* Ag₂PdP₂O₇ (No. 15): r²SCAN shifted to the HSE06 gap long-wavelength refractive index 1.85, ion-clamped dielectric constant 3.44, refractive index at 589 nm 1.91, static electronic birefringence 0.058, 589 nm birefringence 0.072, Abbe number 19